DFT results

PBEsol Born-Oppenheimer dynamics run on Tl recoil in GaSb under −1% strain finished: minimum recoil energy for displacement = 7.21 eV
VASP (LDA) run on In recoil in AlAs under +2% strain finished: minimum recoil energy for displacement = 10.1 eV, min. incident e⁻ energy for displacement = 385 keV, Frenkel-pair formation energy E_FP = 5.25 eV, recombination barrier = 0.317 eV
VASP (LDA) run on In knocked out of GaAs at −1% strain finished: minimum recoil energy for displacement = 11.5 eV, Frenkel-pair formation energy E_FP = 4.70 eV, recombination barrier = 0.422 eV, Ω_rel (pair) = -6.70 Å^3